crystal & symmetry & system & functional & result \\
\hline
Be$_2$Ca$_3$As$_2$S$_2$ & R$\bar{3}$m & - & r²SCAN & D$_{calc}$ 3.24 g/cm3; energy above the lowest-energy combination of other phases 8 meV/atom; cohesive energy per atom 4.34 eV atom⁻¹ \\
MoSe2: monolayer MoSe2 with 1 F, 1 Mo and 1 O added, and 1 Se removed, structure ef604a & - & - & r²SCAN & energy relative to the starting structure -0.54 eV \\
MoC/2.8 nm HfO$_2$/0.7 nm SiO$_2$ (cap plane: 1 Al, O-plane vacancies: 3, contact-plane vacancies: 4, 2nd plane: 3 N) & - & - & Tsu-Esaki tunnelling with the PBEsol/HSE06 barrier and PBEsol band mass & common logarithm of the gate leakage current per unit area -9.60 A/cm² \\
tetragonal intermetallic Mg$_2$HfRh & P4/nmm, no. 129 & (001) surface & PET-MAD & MLIP molecular adsorption energy of N$_2$ (MLIP-relaxed structures) -0.29 eV; N$_2$ dissociation final-state energy E$_{FS}$ (adjacent fragments, ML potential energies and geometries) -3.57 eV \\
Sc$_2$Ba$_4$Si$_2$O$_{11}$ & R$\bar{3}$m & - & r²SCAN & heat of formation -3.41 eV atom⁻¹ \\
germanium monoxide & P2$_1$/c & - & r²SCAN with spin-orbit coupling & E$_{inv}$ (r2SCAN, negative for inverted bands) 2.37 eV \\
ZnBeCaAs$_2$ & P$\bar{3}$m1 & - & HSE & calculated minimum direct energy gap 1.95 eV \\
Os$_2$CeSi$_2$ (001) surface & I4/mmm & another cut & r²SCAN & work function 2.20 eV \\